Calculated properties

Q: What does RPA@r²SCAN give for tetragonal Ir5 Pd1 (space group P4/mmm)?
A: The formation enthalpy is 0.0 eV/atom.

Task: estimate the SCAN result for tetragonal ordered Mg0.5Zn0.5S (space group P-4m2) ((001)-plane biaxial strain: +0.75%).
Answer: atomic volume 21 Å³ per atom

Task: estimate the r²SCAN+D3(BJ)-ATM result for cubic Al1 Cu1 Pt1 Sc1 (space group F-43m).
Answer: atomic volume 15 Å³ per atom

Q: What does HSE06+D3 give for rhombohedral Pt1 S2 (space group R-3m)?
A: The calculated band gap Eg is 2.0 eV.
In the lab, Pt1 S2 (P-3m1) shows a band gap of 0.95 eV.

Q: What does DFT-PBEsol give for tetragonal Ag1 Cu2 Se4 V1 (space group P-42m)?
A: The elastic stiffness constant C33 is 63.42 GPa, the elastic stiffness constant C44 is 11.90 GPa, the Poisson's ratio from the Hill-averaged bulk and shear moduli is 0.284, the polycrystalline longitudinal elastic wave velocity vl is 3.274 km/s, the transverse wave speed cT in a polycrystalline solid is 1.798 km/s and the ΘD (elastic) is 209.9 K.

Q: What does DFT (r2SCAN) give for orthorhombic Ba1 Pd2 Zn5 (space group Immm)?
A: The DOS within ~0.2 eV of EF is 0.431 states/eV per atom.

Q: What does GW (G0W0@r²SCAN) give for monoclinic Ba1 Ca1 Ge1 S4 (space group P21/m) (-3% uniaxial deformation along [100], cell otherwise fixed)?
A: The calculated Eg^dir is 4.452 eV.

Q: What does TPSS give for monoclinic Mg2 Pb1 Sn1 Te4 (space group P2/m) (remark: doubtful: the gap is so narrow that the bands may be crossed or inverted)?
A: The calculated band gap Eg is 0.1 eV.

Task: estimate the hybrid DFT (HSE06) result for VAu2 (space group Cmcm) (-1.5% biaxial strain in the (001) plane).
Answer: net magnetization 0.0 Bohr magnetons per atom

Task: estimate the DFT (r2SCAN) result for Li2SiSeO6 (space group R3).
Answer: effective mass of electrons 0.92 m₀

Task: estimate the AM05 result for a two-dimensional structure of Ag1 Bi1 P2 Se6.
Answer: EA 4.0 eV

Task: estimate the vdW-DF-C09 result for monoclinic Nb2 Pt1 S6 (space group C2/m) ((001)-plane biaxial strain: +2.4%).
Answer: DOS within ~0.2 eV of EF 0.146 states/eV per atom